Computed values

Calculations on C$_{10}$H$_6$O$_2$ (P-1) with HSE06+D3 (remark: doubtful) yield a hole effective mass (harmonic mean over directions) of 1.798 m_e.
Calculations on Sr2Pt3LiSb4 (P-4m2) with HSEsol yield a cell volume per atom of 22.8 Å³/atom.
Calculations on PtGe$_3$Ni$_2$Si$_3$ (Amm2) (at 12 GPa) with PBEsol yield a cell volume per atom of 13.5 Å³/atom.
With MEAM (force field), we obtain for Mn$_5$Co (Pmmm) a cell volume per atom of 12.2 Å³/atom.
Calculations on LiScNbCoCu$_2$Al$_3$ (Pm) with BEEF-vdW yield a heat of formation of -0.24 eV/atom.
With MACE-MPA-0 (machine-learned potential), we obtain for delafossite PtCoO$_2$ (-3% [1-100] uniaxial strain) a cell volume per atom of 10.8 Å³/atom.
Calculations on HfS2 (P-6m2) with r2SCAN+D3(BJ) yield an E$_{onset}$ (α = 10 μm⁻¹) of 1.919 eV, a reflectance at 589 nm of 30.93 %, a n at 193 nm of 2.441 and a 193 nm extinction coefficient of 1.655. Experiment gives HfS2 (P-3m1) a refractive index of 2.49.
With HSE06, we obtain for Ca$_2$GeSe$_4$ (P2$_1$/m) a cell volume per atom of 26.4 Å³/atom.